Calculations on the gas-phase dissociative ionization e⁻ + Me2C=CH2 → CH3CCH2⁺ + CH3 + 2 e⁻ (parent molecule: isobutene) with B2GP-PLYP-D3(BJ)//ωB97X-D3(BJ) (remark: this method's mean absolute error is over its lab check's limit) yield a thermochemical threshold Eth(0 K) of 11.60 eV.

Calculations on the appearance of F⁺ from gaseous GaF(OH) under electron impact (co-products: Ga(OH) + 2 e⁻) with r2SCAN-D4//ωB97X-D3(BJ) (remark: not checked against measurements) yield a thermochemical threshold Eth(0 K) of 20.92 eV.

Calculations on the gas-phase dissociative ionization e⁻ + TiMeF → TiMe⁺ + F + 2 e⁻ with PBE0-D3(BJ)//ωB97X-D3(BJ) (remark: not checked against measurements) yield a thermochemical threshold Eth(0 K) of 12.67 eV.

Calculations on the gas-phase dissociative ionization e⁻ + GeMe3(OtBu) → GeMe3⁺ + OtBu + 2 e⁻ with PBE0-D3(BJ)//ωB97X-D3(BJ) (remark: not checked against measurements) yield a thermochemical threshold Eth(0 K) of 10.09 eV.

Calculations on the gas-phase dissociative ionization e⁻ + BiPh3 → BiPh2⁺ + Ph + 2 e⁻ with ωB97M-V//ωB97X-D3(BJ) (remark: not checked against measurements) yield a thermochemical threshold Eth(0 K) of 9.43 eV.

Calculations on the dissociative attachment process e + IrClBr → Cl + IrBr⁻ in the gas phase with r2SCAN-D4//ωB97X-D3(BJ) (remark: not checked against measurements; a ground state's spin is unsure) yield a thermochemical threshold Eth(0 K) of 2.14 eV.

With ωB97M-V//ωB97X-D3(BJ), we obtain for the gas-phase dissociative ionization e⁻ + InCl2(Me-amd) → InCl2 + Me-amd⁺ (rearranged) + 2 e⁻ (Me-amd: N,N'-dimethylacetamidinato) (remark: not checked against measurements) a thermochemical threshold Eth(0 K) of 11.71 eV.

Calculations on the gas-phase ion-pair formation e⁻ + C2H5F → CH2F⁺ + CH3⁻ + e⁻ (parent molecule: fluoroethane) with ωB97M-V//ωB97X-D3(BJ) (remark: not checked against measurements) yield a thermochemical threshold Eth(0 K) of 12.84 eV.

With ωB97M-V//ωB97X-D3(BJ), we obtain for the gas-phase ion-pair formation e⁻ + CuCl(NMe3) → CuCl⁻ + NMe3⁺ + e⁻ (remark: not checked against measurements) a thermochemical threshold Eth(0 K) of 8.27 eV.

Calculations on the dissociative attachment process e + CuCl2 → Cl + CuCl⁻ in the gas phase with r2SCAN-D4//ωB97X-D3(BJ) (remark: not checked against measurements; the double hybrid and the other functionals disagree) yield a thermochemical threshold Eth(0 K) of 1.64 eV.

Calculations on the gas-phase dissociative ionization e⁻ + GePhCl3 → GeCl3 + Ph⁺ + 2 e⁻ with ωB97M-V//ωB97X-D3(BJ) (remark: not checked against measurements) yield a thermochemical threshold Eth(0 K) of 11.81 eV.

With r2SCAN-D4//ωB97X-D3(BJ), we obtain for the reaction C2F5I(g) + e⁻ → CF2I⁻(g) + CF3(g) (parent molecule: pentafluoroiodoethane) (remark: not checked against measurements) a thermochemical threshold Eth(0 K) of 1.19 eV.

Calculations on the gas-phase reaction e + SiI → I⁺ + Si + 2e with CCSD(T)//ωB97X-D3(BJ) (remark: not checked against measurements) yield a thermochemical threshold Eth(0 K) of 13.21 eV.

Calculations on the gas-phase dissociative ionization e⁻ + Mo(NtBu)(NH2) → Mo(NH2) + NtBu⁺ (rearranged) + 2 e⁻ with PBE0-D3(BJ)//ωB97X-D3(BJ) (remark: not checked against measurements; a structure keeps a stray imaginary mode) yield a thermochemical threshold Eth(0 K) of 10.44 eV.

With ωB97M-V//ωB97X-D3(BJ), we obtain for the gas-phase dissociative ionization e⁻ + SiEt(NMe2)3 → Si(NMe2)3 + C2H5⁺ + 2 e⁻ (remark: not checked against measurements) a thermochemical threshold Eth(0 K) of 11.83 eV.

With r2SCAN-D4//ωB97X-D3(BJ), we obtain for the gas-phase dissociative ionization e⁻ + AsCl2(OtBu) → AsCl(OtBu)⁺ + Cl + 2 e⁻ (remark: not checked against measurements) a thermochemical threshold Eth(0 K) of 10.70 eV.

With PBE0-D3(BJ)//ωB97X-D3(BJ), we obtain for the gas-phase ion-pair formation e⁻ + Fe(CO)4(SMe2) → Fe(CO)3(SMe2)⁻ + CO⁺ + e⁻ (remark: not checked against measurements; the double hybrid and the other functionals disagree) a thermochemical threshold Eth(0 K) of 14.08 eV.

Calculations on the reaction Ni(C2H4)(CO)2(g) + e⁻ → Ni(C2H4)(CO)⁻(g) + CO(g) with PBE0-D3(BJ)//ωB97X-D3(BJ) (remark: not checked against measurements; the double hybrid and the other functionals disagree) yield a thermochemical threshold Eth(0 K) of 1.19 eV.

With r2SCAN-D4//ωB97X-D3(BJ), we obtain for the appearance of F⁺ from gaseous FeF2(CO)2 under electron impact (co-products: FeF(CO)2 + 2 e⁻) (remark: not checked against measurements; a ground state's spin is unsure) a thermochemical threshold Eth(0 K) of 21.71 eV.

With CCSD(T)//ωB97X-D3(BJ), we obtain for the appearance of O⁺ from gaseous VO(NH2)3 under electron impact (co-products: V(NH2)3 + 2 e⁻) (remark: not checked against measurements; some of this molecule's thresholds have a large triples correction) a thermochemical threshold Eth(0 K) of 20.23 eV.

Calculations on the appearance of Cl⁺ from gaseous MnCl(CO)3 under electron impact (co-products: Mn(CO)3 + 2 e⁻) with PBE0-D3(BJ)//ωB97X-D3(BJ) (remark: not checked against measurements) yield a thermochemical threshold Eth(0 K) of 16.90 eV.

With CCSD(T)//ωB97X-D3(BJ), we obtain for the gas-phase ion-pair formation e⁻ + SiI(OMe) → Si(OMe)⁺ + I⁻ + e⁻ (remark: not checked against measurements) a thermochemical threshold Eth(0 K) of 6.35 eV.

With r2SCAN-D4//ωB97X-D3(BJ), we obtain for the appearance of F⁺ from gaseous XeF2 under electron impact (co-products: XeF + 2 e⁻) (remark: not checked against measurements) a thermochemical threshold Eth(0 K) of 19.85 eV.

Calculations on the gas-phase dissociative electron attachment e⁻ + CoF(OH) → Co(OH) + F⁻ with ωB97M-V//ωB97X-D3(BJ) (remark: not checked against measurements; spin-contaminated) yield a thermochemical threshold Eth(0 K) of 1.99 eV.

Calculations on the gas-phase DEA channel SiH3(NSi2H6) + e⁻ → SiH3 + NSi2H6⁻ with PBE0-D3(BJ)//ωB97X-D3(BJ) (remark: not checked against measurements) yield a thermochemical threshold Eth(0 K) of 1.59 eV.

Calculations on the gas-phase reaction e + GeH2(AsH3) → AsH3⁺ + GeH2 + 2e with CCSD(T)//ωB97X-D3(BJ) (remark: not checked against measurements) yield a thermochemical threshold Eth(0 K) of 10.33 eV.

Calculations on the gas-phase dissociative ionization e⁻ + GaCl(OiPr) → Ga(OiPr) + Cl⁺ + 2 e⁻ with ωB97M-V//ωB97X-D3(BJ) (remark: not checked against measurements) yield a thermochemical threshold Eth(0 K) of 15.09 eV.

Calculations on the polar dissociation of an isolated MoOCl2 molecule to MoCl2⁺ and O⁻ by electron impact with CCSD(T)//ωB97X-D3(BJ) (remark: not checked against measurements; some of this molecule's thresholds have a large triples correction) yield a thermochemical threshold Eth(0 K) of 14.02 eV.

Calculations on the gas-phase dissociative ionization e⁻ + NsBu2 → CH3CHNCH(CH3)CH2CH3⁺ + C2H5 + 2 e⁻ (parent molecule: di-sec-butylaminyl radical) with ωB97M-V//ωB97X-D3(BJ) (remark: not checked against measurements) yield a thermochemical threshold Eth(0 K) of 9.17 eV.

Calculations on the gas-phase dissociative ionization e⁻ + GaCl2(NEtMe) → GaCl(NEtMe)⁺ + Cl + 2 e⁻ with r2SCAN-D4//ωB97X-D3(BJ) (remark: not checked against measurements) yield a thermochemical threshold Eth(0 K) of 11.27 eV.

With PBE0-D3(BJ)//ωB97X-D3(BJ), we obtain for the appearance of Cl⁺ from gaseous WFCl2 under electron impact (co-products: WFCl + 2 e⁻) (remark: not checked against measurements; includes a large, rough spin-orbit shift; a ground state's spin is unsure) a thermochemical threshold Eth(0 K) of 17.45 eV.

With B2GP-PLYP-D3(BJ)//ωB97X-D3(BJ), we obtain for the reaction GeCl3(NiPr2)(g) + e⁻ → GeCl3⁺(g) + NiPr2(g) + 2e⁻ (remark: not checked against measurements) a thermochemical threshold Eth(0 K) of 11.60 eV.